DFT results

We ran DFT (LDA) on a 2D slab of ordered Hf0.5Ti0.5Se2 (remark: doubtful) and found that its workfunction is 5.55 eV.
We ran revPBE on Sb substituting for Sn (next to 4 Sn) in Sn2SiGe3 (P3m1) (1 in 12) (remark: doubtful: it includes the strain energy of another functional's geometry) and found that its substitution energy is 0.08 eV.